DFT results

## ScRhZn4 (F-43m), Nb substituting for Sc, 1 in 4
DD-r2SCANH results
calculated ε(lowest unoccupied) − ε(highest occupied): 0.000 eV
total spin magnetic moment of the cell: 2 μB
largest single-site spin moment (m_max): 1.225 μB